{"formula": "trigonal Ga2AlAs3", "sg": "P3m1", "case": "at 1 GPa", "xc": "HSE06", "calculated smallest direct gap [eV]": 1.769}
{"formula": "Co2NiAl3", "sg": "P4/mmm", "xc": "RPA@PBEsol", "remark": "doubtful: it includes the strain energy of another functional's geometry", "ΔEf [eV per atom]": -0.52}